Simulation summary

Ag4Al3, (100) film, about 11 Å thick ({211} on the underlying cubic axes), with Li for the outermost Ag
functional: N12
calculated electronic band gap: 0.00 eV

Co2Pt3 (Fmmm)
functional: HSE06
calculated electronic band gap: 0.00 eV

MoVS4 (Cm), sheet, 1 layer
functional: HSE06+D3(BJ)
calculated electronic band gap: 0.00 eV

BeCdHgTe3 (Cm), (010) surface, 10.9 Å film
functional: HSE06
calculated electronic band gap: 2.04 eV

tetragonal CaAgPb2 (P4/nmm)
functional: HISS
calculated electronic band gap: 0.00 eV

monoclinic Co2Pt (C2/m), (100) surface plane, 11.6 Å film
functional: HSEsol
calculated electronic band gap: 0.00 eV

hexagonal LaPtPdIn (P-6m2), (11-20) surface plane, 11.5 Å film
functional: HSE06
calculated electronic band gap: 0.00 eV

Sc2Pt2Ga, film, in (100) orientation,, about 8 Å thick (on the ordered crystal's own axes), with Sn for the outermost Ga
functional: HSE12s+SOC
calculated electronic band gap: 0.00 eV

tetragonal HfMnAu4 (P4/mmm)
functional: HSE06
calculated electronic band gap: 0.00 eV

monoclinic CsRbPbCd2Se4 (Cm)
functional: HSE06
calculated electronic band gap: 2.15 eV

tetragonal TaMnPt2 (I4/mmm), (100) surface plane, 5.8 Å film
functional: PBEsol
calculated electronic band gap: 0.00 eV

monoclinic RbNa4I5 (C2/m), (010) surface plane, 9.3 Å film
functional: HSE06
calculated electronic band gap: 4.24 eV